{"formula": "ScGa11Ge6O30", "sg": "P1", "xc": "r2SCAN+rVV10", "remark": "doubtful: it includes the strain energy of another functional's geometry", "Sc2GeO5–Ga2GeO5 mixing energy (C2/c endmembers as reference) [meV/atom]": 7.754}